Calculated properties

| Formula | Space group | Method | Magnetic moment [μB/atom] | measured |
|---|---|---|---|---|
| FeNi | Pmmn, no. 59 | LAK | 1.76 | Fe0.5Ni0.5 (alloy, Fm-3m): saturation moment per atom 1.56 μB (single crystal, 300 K, disordered, volume magnetization) |